Calculated properties

Compound & Space group & Theory & Largest local magnetic moment (spin contribution) [Bohr magnetons] \\
\hline
Hf2TiVO8 & P2/m & DFT-PBEsol & 0.797 \\